rev-vdW-DF2 predicts that trigonal Ge2Sc2Te5 in P-3m1 (+1.5% uniaxial strain parallel to [0001]) has a calculated band gap of 0.65 eV. PBE+SOC gives zinc-blende CdTe in F-43m (-1.2% isotropic strain within the (001) plane) a calculated band gap of 0.30 eV. Measurements on unstrained CdTe (cubic, F-43m) find a band gap of 1.44 eV (direct).